Simulation summary

r2SCAN+rVV10 run on wurtzite AlN alloyed with B and Y at 12.5% and 12.5% of the cation sites, respectively, stress-free, one quasi-random Al36B6Y6N48 cell, uniform polarization reversal through the layered hexagonal structure finished: c-axis spontaneous polarization, half the polarization change on switching = 130.4 μC/cm2, mean anion displacement between the two polarization states, relative to the cations = 1.182 angstrom, path-averaged dynamical charge of the anion = -2.98 e